## *IrH(PF3)2 → *Ir(PF3)2 + *H on the Al/Ir-terminated IrAl(110) facet
harmonic transition-state theory on RPBE//rev-vdW-DF2 results
log10 of the forward rate constant in s⁻¹ (200 °C): 11.4
log10 of the forward rate constant in s⁻¹ (300 °C): 11.7
log10 of the forward rate constant in s⁻¹ (400 °C): 11.9
log10 of the backward rate constant in s⁻¹ (300 °C, per site at unit coverages): 9.8

## reaction Ru(CH3C(O)CHC(CH2)O)(acac)2* → Ru(acac)2* + CH3C(O)CHC(CH2)O* on Ru(0001) precovered with 15.7 Si per nm², 1.59 nm² cell, acac: acetylacetonate
optB88-vdW//rev-vdW-DF2 results
remark: the same calculation in rev-vdW-DF2 missed its lab check on clean surfaces' barriers; the search may have missed a lower arrangement of the layer; it binds differently on the clean surface; the clean surface's cell may differ in width
energy of the transition state less that on the clean surface, both relative to the gas: 0.81 eV

## gaseous MoO, name: molybdenum monoxide
ωB97M-V//ωB97X-D3(BJ) results
Mo 4d share of the orbital emptied by vertical ionization: 54 %
O 2p share of the orbital emptied by vertical ionization: 33 %
share of the orbital emptied by vertical ionization that lies outside the free atoms' occupied shells: 13 %
root-mean-square radius of the orbital emptied by vertical ionization: 1.5 Å

## SiO2(101) (α-cristobalite, 4.9 single silanols/nm²), gain peak (mostly the antisymmetric deformation of CH3 bonded to O) in the infrared difference spectrum (after less before, reacting groups only, field normal to the surface, 20 cm-1 line width) of the step O-H* + SiPh(OMe)3 → O-SiPh(OMe)2* + MeOH, computational cell 1.6 nm² in area
r²SCAN+rVV10 results
remark: such values missed their lab check in r2SCAN+rVV10; the product may have lower forms
harmonic wavenumber: 1480 cm-1

## dissociative attachment process e + SiCl2 → Cl + SiCl⁻ in the gas phase
CCSD(T)//ωB97X-D3(BJ) results
remark: not checked against measurements
thermochemical threshold energy at 0 K: 3.18 eV

## *Ti(NH3)F → *Ti(NH2)F + *H on the N/Ti-terminated TiN(100) facet
rev-vdW-DF2 results
remark: this method puts whole depositions too far uphill
reaction energy (each species adsorbed separately): -0.80 eV

## periodic (001) heterostructure of alternating SrTiO3 and SrSnO3 perovskite layers, P1 structure at zero stress, 1 + 1 cation planes per period, a ≤ b (pseudocubic)
PBEsol results
remark: not checked against measurements; functionals disagree on how polar it is; its symmetry isn't settled; omits the quantum motion that keeps real SrTiO3 non-polar
mean polar displacement of Ti along a: 0.075 Å
mean polar displacement of Ti along b: 0.067 Å
mean polar displacement of Ti along c: 0.003 Å

## the reaction Al(N(CH3)2)Cl2* → AlCl2* + N(CH3)2* on Al-terminated RuAl(100)
optB88-vdW//rev-vdW-DF2 results
remark: the same calculation in rev-vdW-DF2 missed its lab check
activation barrier from the adsorbed reactant: 1.28 eV
energy of the transition state relative to the gas-phase reactant: -1.68 eV

## H atom transfer from adsorbed CH2N to the Si-terminated CoSi2(111) surface, leaving HCN*
rev-vdW-DF2 results
remark: not checked against measurements
reaction energy (each species adsorbed separately): 0.21 eV

## hydrogen-terminated Ge(001)-2×1 surface, reaction GeH4(g) + H* → GeH3* + H2(g) (exchange with a surface group; the molecule's Ge atom gives one of its own H atoms to the leaving group, and takes the surface's) at a surface Ge atom, slab model with a 2.56 nm² lateral cell
transition-state theory on rev-vdW-DF2//r²SCAN+rVV10 results
remark: not checked against measurements; a lower path may exist
log10 of the rate of crossing the barrier in s⁻¹ (from the gas at 1 Torr, per free site, 300 °C): -10.6
log10 of the rate of crossing the barrier in s⁻¹ (from the gas at 1 Torr, per free site, 400 °C): -8.2
log10 of the rate of crossing the barrier in s⁻¹ (from the gas at 1 Torr, per free site, 500 °C): -6.5
log10 of the rate constant of crossing the barrier in s⁻¹ (from the adsorbed state, 300 °C): -2.7

## F on O's site in amorphous In-Zn oxide (In:Zn = 2:1), mean over 3 sites with 3 In + 1 Zn around the replaced O
HSE06 results
remark: a learned potential made the glass; not checked against measurements
reaction energy of filling the O vacancy (negative if favourable) (from ½F2, charge +2 when empty and +1 when filled, Fermi level at the conduction band minimum): -3.57 eV

## polycrystalline MnP-type NiSi interconnect line with 1 nm of nonconducting liner, trench depth = 2 × width, 295 K, diffuse wall scattering, grains as long as the line is wide
r²SCAN + a Boltzmann-Landauer line model results
remark: not checked against measurements; some of the line model's inputs missed their lab checks; the comparison may favor copper; the grain boundaries' resistance may not be converged; the grain boundaries' resistance may depend on the cell
ratio of its resistance to that of a Cu line with a 1 nm liner (10 nm wide trench): 4.89
ratio of its resistance to that of a Cu line with a 1 nm liner (20 nm wide trench): 4.92
ratio of its resistance to that of a Cu line with a 1 nm liner (50 nm wide trench): 5.12